Calculated properties

Task: estimate the DFT (PBE) result for orthorhombic HfTaSiGe (space group Pmmm, #47).
Answer: mass per unit volume 11.03 g/cc, mean nearest-neighbor separation 2.666 angstrom, a-axis length 3.755 angstrom, lattice parameter b 4.845 angstrom, c-axis length 7.618 angstrom and mean Hf-site bond distance (CN = 4) 2.691 angstrom

Task: estimate the DFT (PBE) result for orthorhombic TaNiAl (space group Amm2, #38).
Answer: maximum atom-resolved spin moment 0.000 μ_B

Task: estimate the DFT (PBEsol) result for tetragonal NaLaTi2O6 (space group I-42m, #121) (remark: doubtful).
Answer: mh* (harmonic average over directions) 1.953 m₀

Task: estimate the DFT (PBEsol) result for tetragonal K2Si2O5 (space group I4_1/a, #88) (+2% biaxial strain in the (110) plane).
Answer: c-axis length 7.844 angstrom, mass per unit volume 2.381 g/cc, mean nearest-neighbor separation 1.829 angstrom, min. K–1NN distance 2.576 angstrom, longest K–neighbour distance in the first coordination sphere 2.662 angstrom and strain perpendicular to the (110) plane -2.382 %
Measurements on unstrained K2Si2O5 (phase not stated) find a density of 2.456 g/cm³ (298 K).